Calculated properties

## diffusion of the pair of substitutional Ta and a vacancy on Si sites along the Σ11 (113)[1-10] symmetric tilt grain boundary in fluorite NiSi2
GGA-PBEsol results
remark: not checked against measurements
ΔE_seg (reference: same defect in bulk NiSi2, negative = segregation favored): -1.69 eV